Task: estimate the HSE06 on r²SCAN geometries result for an In atom (with a share of the trapped electrons; neighbours O at 2.06, 2.06 and 2.09 Å; nearest metal In at 3.23 Å; 2.96 Å from the defect) at interstitial H (charge -1; as a hydroxyl; nearest metals In at 2.6 Å, In at 2.6 Å, In at 2.8 Å, In at 2.9 Å and In at 3.0 Å) in amorphous form of In$_2$O$_3$ (remark: such values missed their lab check, which had only other elements; a learned potential made the glass; it may ionize in a larger cell; metals trap two of the electrons, and in HSE06 such forms are almost never as stable as charge +1; includes a lasting rearrangement of the glass).
Answer: quadrupole coupling C_Q of ¹¹⁵In 250 MHz and field-gradient asymmetry η 0.62

Q: What does rev-vdW-DF2 give for Rh(C$_2$H$_5$)(CO)$_2$* + H* → Rh(CO)$_2$* + C$_2$H$_6$* on RhAl(110) (Al/Rh termination) (remark: this method puts whole depositions too far uphill)?
A: The reaction energy (each species adsorbed separately) is -0.52 eV.